Calculated properties

Formula	Method	Remark	W_sep (work of separation) [J/m^2]
Σ51 (1 1 10)[1-10] symmetric tilt grain boundary in bcc Mo	RPBE	not checked against measurements	4.42